formula	method	net adsorbate charge (Bader partitioning of the electron density) [e]	work function change upon adsorption at one adsorbate per 1.15 nm² [eV]	highest harmonic vibrational frequency of the adsorbate [cm^-1]
adsorbed SiClF$_{2}$ on Si-terminated NiSi$_{2}$(111)	rev-vdW-DF2	-0.27	0.41	886